r2SCAN+rVV10 gives C32H20Co2N2O8 [C2/m] a layer thickness between outermost atomic planes of 9.80 Å, a bulk interlayer spacing of 10.14 Å and a distance of closest approach between atoms of different layers of 2.09 Å. r2SCAN+rVV10 predicts that Se3TeV2 [Pm] has a layer thickness between outermost atomic planes of 3.36 Å, a bulk interlayer spacing of 6.14 Å and a distance of closest approach between atoms of different layers of 3.53 Å. r2SCAN+rVV10 gives PdSe4V [C2/m] a layer thickness between outermost atomic planes of 2.95 Å, a bulk interlayer spacing of 5.50 Å and a distance of closest approach between atoms of different layers of 3.35 Å. r2SCAN+rVV10 predicts that hafnium ditelluride (HfTe2) [P6_3mc] has a layer thickness between outermost atomic planes of 3.49 Å, a layer strain upon isolation from the bulk of 0.0 %, a bulk interlayer spacing of 6.87 Å and a distance of closest approach between atoms of different layers of 4.09 Å. r2SCAN+rVV10 gives C16H20Mo6N6O22Zn [P-1] a layer thickness between outermost atomic planes of 11.62 Å, a bulk interlayer spacing of 9.40 Å and a distance of closest approach between atoms of different layers of 1.95 Å. r2SCAN+rVV10 gives Sn2O(C4O4)·H2O [C2/m] a layer thickness between outermost atomic planes of 5.40 Å, a bulk interlayer spacing of 5.97 Å and a distance of closest approach between atoms of different layers of 2.97 Å. r2SCAN+rVV10 gives AsLaO3 [R-3m] a layer thickness between outermost atomic planes of 4.76 Å, a layer strain upon isolation from the bulk of 0.3 %, a bulk interlayer spacing of 5.38 Å and a distance of closest approach between atoms of different layers of 3.32 Å. r2SCAN+rVV10 predicts that C4H6CdClN3O3S [P-1] has a layer thickness between outermost atomic planes of 8.03 Å, a bulk interlayer spacing of 5.43 Å and a distance of closest approach between atoms of different layers of 2.27 Å. r2SCAN+rVV10 predicts that NbS4Zr [P2/m] has a layer thickness between outermost atomic planes of 3.00 Å, a layer strain upon isolation from the bulk of 0.0 %, a bulk interlayer spacing of 6.02 Å and a distance of closest approach between atoms of different layers of 3.61 Å. r2SCAN+rVV10 predicts that CeISi [P-3m1] has a layer thickness between outermost atomic planes of 8.34 Å, a layer strain upon isolation from the bulk of 0.2 %, a bulk interlayer spacing of 11.76 Å and a distance of closest approach between atoms of different layers of 4.18 Å. r2SCAN+rVV10 gives C14H8N2O6U [P-1] a layer thickness between outermost atomic planes of 3.33 Å, a bulk interlayer spacing of 4.31 Å and a distance of closest approach between atoms of different layers of 2.28 Å. r2SCAN+rVV10 gives Br2Ce2OS [Pmc2_1] a layer thickness between outermost atomic planes of 8.64 Å, a bulk interlayer spacing of 10.58 Å and a distance of closest approach between atoms of different layers of 3.84 Å.